Computed values

Within r²SCAN + SOC, Br5Tl in Cm, No. 8 is found to have a valence-band spin splitting of 0.00 meV, a valence-band spin-splitting coefficient α of 0.08 eV Å and a spin-orbit-induced spin splitting in the conduction band of 7 meV. Within r2SCAN, O12Pu3Rb2Ti in R-3m, No. 166 is found to have an energy offset ΔE to the next same-spin valence band of 0.01 eV. P4S6 in P2_1/m, No. 11 was studied in r²SCAN+rVV10 shifted to the HSE06 gap, where its energy at which direct absorption first reaches 1 per micrometre equals 3.10 eV, its calculated onset–gap separation (E_onset − E_gap) equals 0.22 eV, its energy at which direct absorption first reaches 10 per micrometre equals 3.36 eV, its α at 589 nm (direct transitions only) equals 0.00 per μm and its ideal solar cell efficiency η (thickness L = 0.5 μm, direct absorption) equals 3.5 %. Ag2AlTe3 in Cc, No. 9 was studied in r²SCAN+rVV10, where its single-crystal elastic constant C11 equals 64.2 GPa, its single-crystal elastic constant C12 equals 43.5 GPa, its single-crystal elastic constant C13 equals 40.3 GPa, its single-crystal elastic constant C22 equals 69.2 GPa, its single-crystal elastic constant C23 equals 38.4 GPa and its single-crystal elastic constant C33 equals 67.3 GPa. Within r2SCAN, AgAlPdPt in P4mm, No. 99 is found to have a CIELAB lightness L* of 82, a CIELAB red-green coordinate a* of 4, a CIE b* of 7 and a chroma C* of 8. Within HSE06, O15Rb2Si6Ti in Cc, No. 9 is found to have a calculated min. direct gap of 5.55 eV and a calculated Eg^SOC of 5.55 eV. GaNaSSe in Cc, No. 9 was studied in r²SCAN+rVV10, where its n-type DOS effective mass equals 0.27 m_e, its conduction band effective density of states Nc at 300 K equals 3.5e+18 cm⁻³, its energy separation to the next conduction band equals 1.06 eV, its effective hole mass equals 0.74 m_e, its mdh* equals 0.78 m_e and its effective density of states in the valence band at 300 K equals 1.7e+19 cm⁻³. Within r2SCAN, MnFe2ZnC in P4/mmm is found to have a mass per unit volume of 7.00 g cm⁻³.